Computed values

| crystal | symmetry | system | functional | remark | result |
|---|---|---|---|---|---|
| Sn2Zn7Na2As8 | P42/nmc | - | r2SCAN+rVV10 | - | magnetic moment per atom 0.0 μ_B/atom |
| perovskite GaDyO3 | - | point defect Zn_Ga | r2SCAN, against HSE06's band edges | 4f levels left out | acceptor level position above Ev 1.50 eV; deepest defect level measured from the nearest band edge 1.50 eV |